Calculated properties

CuKS in Pnma by r2SCAN => enthalpy of formation -0.87 eV atom⁻¹
BCaCo in P4/nmm by r²SCAN+rVV10 => enthalpy of formation -0.30 eV atom⁻¹
AgF<sub>6</sub>Li<sub>2</sub> in P4<sub>2</sub>/mnm by r2SCAN => enthalpy of formation -1.98 eV atom⁻¹
KMn2NS in I4mm by r²SCAN+rVV10 => enthalpy of formation -0.81 eV atom⁻¹